We ran PBEsol+DMFT on a (010) surface slab of Ni2Pt (about 11 Å thick, with Co for the outermost Ni) and found that its computed band gap is 0.00 eV.